DFT results

Crystal	Space group	System	Method	Remark	Net spin on the atom (in its Voronoi cell) [electrons]
zinc oxide (ZnO)	-	complex formed by the lithium interstitial and copper replacing zinc, charge +1, spin 1/2, about C1 symmetry, nucleus: Cu with 4 O at 1.87 to 2.29 Å and 1 Li at 2.41 Å, part of the defect and with the most spin	r²SCAN on HSE06 geometries	-	0.649
HfO2	Pca21	Si on Hf's site next to Ti on Hf's site, charge -3, spin 3/2, about C1 symmetry, nucleus: Si with 3 O at 1.67 to 1.70 Å, part of the defect, 3.24 Å from the atom with the most spin	DD-PBE0 on HSE06 geometries	a state with opposed spins is lower; the ground state is unsure; the electron may be partly the host's own	0.603
hafnon (hafnium silicate)	-	complex formed by yttrium replacing hafnium and antisite silicon on the hafnium sublattice, charge -2, spin 1/2, about C1 symmetry, nucleus: Y with 8 O at 2.18 to 2.39 Å, part of the defect, 3.2 Å from the atom with the most spin	HSE06	-	0.000
4H-silicon carbide	P63mc	complex formed by oxygen replacing carbon and aluminum replacing silicon, 4H polytype, charge 0, spin 1/2, on the hexagonal site of C and the quasi-cubic site of Si, about C1 symmetry, nucleus: Si with 3 C at 1.85 to 1.86 Å, with the most spin	PBEsol on HSE06 geometries	-	0.370